crystal & system & theory & remark & ⁶⁷Zn quadrupole coupling C_Q (eQV_zz/h) [MHz] \\
\hline
non-crystalline InGaZnO₄ & Zn atom (bonded to 4 O; to 5 O without the defect; 2.41 Å from the defect) at interstitial H (charge -1; as a hydroxyl; nearest metals Zn at 2.4 Å, Ga at 2.5 Å, Ga at 2.5 Å, In at 2.7 Å and Zn at 3.2 Å) & LAK on r²SCAN geometries & such values missed their lab check; a learned potential made the glass; metals trap two of the electrons, and in HSE06 such forms are almost never as stable as charge +1; includes a lasting rearrangement of the glass & 26.2 \\